When the polar Pca2₁ phase of ZrO2 with 12.5 cat.% La and compensating vacancies on 3.12% of O sites (film constrained in plane to the (001) net of the polar phase, biaxially strained by 0%, own lowest-energy orientation, alloy modeled by one Zr28La4O62 SQS) is calculated with PBEsol (remark: not checked against measurements; the polar phase is strongly distorted; the best-oriented polar phase is strongly distorted), the total energy difference with respect to the Pca2_1 ferroelectric film is 0.0 meV per formula unit.
We ran PBEsol on antipolar orthorhombic Pbca HfO2 with an yttrium cation fraction of 6.25% and a compensating oxygen-vacancy concentration of 1.56% of O sites (film constrained in plane to the (001) net of the polar phase, biaxially strained by +3%, own lowest-energy orientation, alloy modeled by one Hf30Y2O63 SQS) (remark: not checked against measurements) and found that its total energy difference with respect to the Pca2_1 ferroelectric film is -24.0 meV per formula unit.
We ran r²SCAN+rVV10 on antipolar orthorhombic (Pbca) ZrO2 with La on 6.25% of the cation sites and compensating vacancies on 1.56% of the O sites (clamped to the polar phase's (111) plane at +2% biaxial strain, in its own lowest orientation, one quasi-random Zr30La2O63 cell) (remark: not checked against measurements) and found that its total energy difference with respect to the Pca2_1 ferroelectric film is -5.1 meV per formula unit.
We ran LDA on the tetragonal polymorph of HfO2 (P42/nmc) with cerium replacing 12.5% of the host cations (film constrained in plane to the (111) net of the polar phase, biaxially strained by -2%, own lowest-energy orientation, alloy modeled by one Hf28Ce4O64 SQS) (remark: the same calculation in r2SCAN+rVV10 missed its lab check; the tetragonal cell is distorted, and is tetragonal only on average) and found that its total energy difference with respect to the Pca2_1 ferroelectric film is 18.5 meV per formula unit.
We ran LDA on charge-compensated Be-doped tetragonal Hf0.5Zr0.5O2 (P42/nmc) with Be on 3.12% of cation sites and vacancies on 1.56% of O sites (film constrained in plane to the (111) net of the polar phase, biaxially strained by 0%, own lowest-energy orientation, alloy modeled by one Zr16Hf15BeO63 SQS) (remark: the same calculation in r2SCAN+rVV10 missed its lab check) and found that its total energy difference with respect to the Pca2_1 ferroelectric film is 6.8 meV per formula unit.
When polar orthorhombic (Pca21) Hf0.5Zr0.5O2 with Al on 6.25% of the cation sites and Ta on 6.25% of the cation sites (clamped to the polar phase's (001) plane at -2% biaxial strain, in its own lowest orientation, one quasi-random Hf14Zr14Al2Ta2O64 cell) is calculated with PBEsol (remark: not checked against measurements), the total energy difference with respect to the Pca2_1 ferroelectric film is -14.6 meV per formula unit.
We ran r²SCAN on Hf0.5Zr0.5O2 + 6.25 at.% Sn (cation basis), orthorhombic Pbca, antipolar (film constrained in plane to the (001) net of the polar phase, biaxially strained by +2%, own lowest-energy orientation, alloy modeled by one Hf15Zr15Sn2O64 SQS) (remark: not checked against measurements) and found that its total energy difference with respect to the Pca2_1 ferroelectric film is -5.7 meV per formula unit.
When antipolar orthorhombic (Pbca) ZrO2 with Er on 6.25% of the cation sites and compensating vacancies on 1.56% of the O sites (clamped to the polar phase's (001) plane at -2% biaxial strain, in its own lowest orientation, one quasi-random Zr30Er2O63 cell) is calculated with HSE06 on r²SCAN+rVV10 geometries (remark: not checked against measurements), the total energy difference with respect to the Pca2_1 ferroelectric film is -30.8 meV per formula unit.
We ran LDA on the polar Pca2₁ phase of Hf0.5Zr0.5O2 with 3.12 cat.% Sr and compensating vacancies on 1.56% of O sites (film constrained in plane to the (001) net of the polar phase, biaxially strained by -1%, own lowest-energy orientation, alloy modeled by one Zr16Hf15SrO63 SQS) (remark: not checked against measurements) and found that its total energy difference with respect to the Pca2_1 ferroelectric film is 0.0 meV per formula unit.
We ran PBEsol on monoclinic Hf0.5Zr0.5O2, space group P21/c, doped with gadolinium (12.5% of cation sites) and containing 3.12% compensating oxygen vacancies (film constrained in plane to the (001) net of the polar phase, biaxially strained by 0%, own lowest-energy orientation, alloy modeled by one Hf14Zr14Gd4O62 SQS) (remark: not checked against measurements) and found that its total energy difference with respect to the Pca2_1 ferroelectric film is -19.6 meV per formula unit.
When monoclinic HfO2, space group P21/c, doped with lanthanum (6.25% of cation sites) and containing 1.56% compensating oxygen vacancies (film constrained in plane to the (001) net of the polar phase, biaxially strained by +1%, own lowest-energy orientation, alloy modeled by one Hf30La2O63 SQS) is calculated with r²SCAN+rVV10 (remark: not checked against measurements), the total energy difference with respect to the Pca2_1 ferroelectric film is -16.1 meV per formula unit.
When polar orthorhombic (Pca21) HfO2 with Y on 6.25% of the cation sites and Ta on 6.25% of the cation sites (clamped to the polar phase's (001) plane at -2% biaxial strain, in its own lowest orientation, one quasi-random Hf28Y2Ta2O64 cell) is calculated with r²SCAN+rVV10 (remark: not checked against measurements), the total energy difference with respect to the Pca2_1 ferroelectric film is -23.7 meV per formula unit.
We ran r²SCAN+rVV10 on P21/c Hf0.5Zr0.5O2 with 6.25% of the cations replaced by La and 6.25% by Ta (film constrained in plane to the (001) net of the polar phase, biaxially strained by +2%, own lowest-energy orientation, alloy modeled by one Hf14Zr14La2Ta2O64 SQS) (remark: not checked against measurements) and found that its total energy difference with respect to the Pca2_1 ferroelectric film is -51.7 meV per formula unit.
We ran r²SCAN on tetragonal (P42/nmc) HfO2 with Al on 12.5% of the cation sites and compensating vacancies on 3.12% of the O sites (clamped to the polar phase's (111) plane at -2% biaxial strain, in its own lowest orientation, one quasi-random Hf28Al4O62 cell) (remark: the same calculation in r2SCAN+rVV10 missed its lab check; a more distorted form of the stress-free polar phase is lower; the tetragonal cell is distorted, and is tetragonal only on average) and found that its total energy difference with respect to the Pca2_1 ferroelectric film is -70.8 meV per formula unit.
We ran r²SCAN+rVV10 on antipolar orthorhombic Pbca ZrO2 with a strontium cation fraction of 6.25% and a compensating oxygen-vacancy concentration of 3.12% of O sites (film constrained in plane to the (001) net of the polar phase, biaxially strained by -2%, own lowest-energy orientation, alloy modeled by one Zr30Sr2O62 SQS) (remark: not checked against measurements) and found that its total energy difference with respect to the Pca2_1 ferroelectric film is -52.0 meV per formula unit.
When tetragonal (P42/nmc) Hf0.5Zr0.5O2 with Sc on 12.5% of the cation sites and compensating vacancies on 3.12% of the O sites (clamped to the polar phase's (001) plane at -2% biaxial strain, in its own lowest orientation, one quasi-random Hf14Zr14Sc4O62 cell) is calculated with r²SCAN (remark: the same calculation in r2SCAN+rVV10 missed its lab check; the polar phase is strongly distorted; the tetragonal cell has distorted in this method), the total energy difference with respect to the Pca2_1 ferroelectric film is -6.4 meV per formula unit.